DFT results

crystal	space group	system	functional	remark	WF [eV]
Y2CuGa	Fm-3m	(110) slab, slab thickness = 9.9 Å	HSE	-	3.50
BaMgSnAs2	Cmc21	(100) surface, 6.8 Å film	HSE	doubtful	3.48
W4Mo5	I4/mmm	(110) surface, 6.7 Å film	HSE	-	4.81
Hf2VC3	I4/mmm	(110) slab, slab thickness = 9.0 Å	r²SCAN	-	3.72
AgCu3	P4/mmm	(110) surface, 7.6 Å film	GGA-PBEsol	-	4.53
NbRhAu	I4mm	(100) slab, slab thickness = 8.4 Å	GGA-PBEsol	-	4.49
TaRuFeAl	F-43m	(110) slab, slab thickness = 8.5 Å	HSE	doubtful	4.75
TiMoSe4	-	arsenic at the selenium position (next to 1 Mo and 2 Ti) in a sheet, doped with 12.5% arsenic	HSEsol	doubtful	5.67
Ta3Nb4Rh	P4/mmm	(110) slab, slab thickness = 9.2 Å	r²SCAN	-	4.57
Ru2Co2NiAl5	-	film with its surfaces parallel to the (11-20) planes, approximately 8 Å thick, indexed in the ordered unit cell, with Si on the outermost Al sites	r²SCAN	doubtful	5.00
PdCu5Zn6	Cmmm	(010) slab, slab thickness = 17.2 Å	GGA-PBEsol	-	4.56
MgYTl	-	film with its surfaces parallel to the (10-10) planes, around 13 Å in thickness	r2SCAN+rVV10	-	3.54
Ti3MoGa2	P4/mmm	(110) surface, 4.5 Å film	GGA-PBEsol	-	4.63
CaNbBi2O8	Cmmm	(010) slab, slab thickness = 10.7 Å	vdW-DF-cx	-	6.14
Co4Pd	R-3m	(11-20) slab, slab thickness = 6.3 Å	HSE	-	4.40
Pd3CuGa2	P4/mmm	(110) surface, 6.6 Å film	GGA-PBEsol	-	4.87
Ag8In3	C2/m	(110) surface, 3.7 Å film	HISS	-	4.13
TiIrAu	C2/m	(100) slab, slab thickness = 4.4 Å	r2SCAN+SOC	-	4.71
CoTi2S4	C2/m	(001) slab, slab thickness = 15.3 Å	HISS	-	5.22
LaPdCuGa	R3m	(11-20) surface, 8.7 Å film	WC	-	3.79
rutile PbO2	-	(110) slab, slab thickness = 3.5 Å	GGA-PBEsol	-	6.41
TiVInC	P63mc	(11-20) slab, slab thickness = 7.6 Å	GGA-PBEsol	-	3.72
Zr4CN3	P-3m1	(11-20) slab, slab thickness = 4.8 Å	r²SCAN	-	3.49
Mg4FeRh5	P4/mmm	(101) surface, 12.0 Å film	GGA-PBEsol	-	3.83
Ba2N2At	C2/c	(010) slab, slab thickness = 4.4 Å	GGA-PBEsol	-	2.17
NiAuSnSb	P3m1	(11-20) slab, slab thickness = 8.2 Å	LDA	-	4.76
TaFeGe	P-62m	(10-10) surface, 5.4 Å film	GGA-PBEsol	-	4.22
ZrTi4Co	P4/mmm	(110) surface, 8.3 Å film	GGA-PBEsol	-	3.94
RhCu5	P4/mmm	(110) slab, slab thickness = 11.0 Å	GGA-PBEsol	-	4.85
LaCrOSe2	C2/m	(010) surface, 5.8 Å film	r²SCAN	-	3.48
Hf7Zr3	Immm	(100) surface, 9.6 Å film	r²SCAN	-	4.19
V5Cr4Ni	P4/mmm	(101) slab, slab thickness = 11.3 Å	HISS	-	3.56